First-principles data

Compound; Symmetry; System; Theory; Remark; Energy relative to zinc blende [meV/atom]
rocksalt CdS; Fm-3m; initial structure: rock salt; MACE-MPA-0 (machine-learned potential); doubtful: it includes the strain energy of another functional's geometry; 133.1
B1 ZnO; -; -; rigid-ion Morse (force field); -; -77.67